Simulation summary

Task: estimate the DFT (r2SCAN) result for a complex of N substituting for O and Si substituting for Hf in ferroelectric orthorhombic hafnia (charge +1, at a 3-fold site of O, C1 symmetry, atom: the defect's N, with 1 O, 1 Si and 1 Hf as neighbours).
Answer: on-site force constant along the stiffest axis (all other atoms fixed) 29.6 eV/Å², second-largest eigenvalue of the single-atom Hessian (all other atoms frozen) 15.1 eV/Å² and minimum principal value of the onsite force-constant tensor Φ_ii (all other atoms clamped) 5.32 eV/Å²

Task: estimate the DFT (r2SCAN) result for C on P's site next to O on P's site in zinc-blende InP (F-43m) (charge 0, Cs symmetry, atom: the defect's O, with 3 In as neighbours) (remark: the structure may be metastable in r2SCAN).
Answer: on-site force constant along the stiffest axis (all other atoms fixed) 8.44 eV/Å², second-largest eigenvalue of the single-atom Hessian (all other atoms frozen) 8.27 eV/Å² and minimum principal value of the onsite force-constant tensor Φ_ii (all other atoms clamped) 2.75 eV/Å²